Calculated properties

At the DFT-PBE level, Mo2CoCu (Pmm2) (at 8 GPa) shows a volume of 12.9 Å^3/atom.
According to DFT-PBE, tetragonal ordered Cd0.5Zn0.5Te (P-4m2) (uniaxial [100] strain of -0.5%) has a volume of 33.2 Å^3/atom.